DFT results

1. sinoite (Si$_2$ON$_2$), Nb$_{\mathrm{Si}}$ defect: DFT-r2SCAN net atomic charge of Nb from Bader analysis, defect charge state +1 2.57 e, net atomic charge of Nb from Bader analysis, defect charge state 0 2.24 e, net atomic charge of Nb from Bader analysis, defect charge state -1 1.87 e, net atomic charge of Nb from Bader analysis, defect charge state -2 1.92 e
2. amorphous InGaZnO4, 24 In atoms, defect-free, quenched sample 4: DFT-r2SCAN (remark: not checked against measurements; a learned potential made the glass) initial-state In 1s XPS shift (std. dev. over atoms) 0.27 eV, lowest In 1s binding energy relative to the mean over In atoms (initial state) -0.41 eV, maximum ΔE$_B$(In 1s) (initial-state, relative to the atoms' mean) 0.73 eV